First-principles data

AgY2O4 (space group No. 139)
functional: DFT (r2SCAN)
imaginary part of the interband dielectric function at 0.5 eV: 0.00
imaginary part of the interband dielectric function at 0.75 eV: 0.00
imaginary part of the interband dielectric function at 1 eV: 0.00
imaginary part of the interband dielectric function at 1.25 eV: 0.00
imaginary part of the interband dielectric function at 1.5 eV: 0.04
imaginary part of the interband dielectric function at 2 eV: 0.10

SnRh2Ti2 (space group No. 127)
functional: DFT (r2SCAN)
imaginary part of the interband dielectric function at 0.5 eV: 82
imaginary part of the interband dielectric function at 0.75 eV: 53
imaginary part of the interband dielectric function at 1 eV: 50
imaginary part of the interband dielectric function at 1.25 eV: 38
imaginary part of the interband dielectric function at 1.5 eV: 32
imaginary part of the interband dielectric function at 2 eV: 33